Computed values

Task: estimate the GGA-PBEsol result for orthorhombic InS in Pnnm, #58.
Answer: formation energy from the elements -0.55 eV per atom
Measurements on it find a formation enthalpy of -138.1 kJ/mol (298.15 K).

Task: estimate the PET-OMat-S (machine-learned potential) result for Zr2Co6Cu6P7 in Pm.
Answer: formation energy from the elements -0.49 eV per atom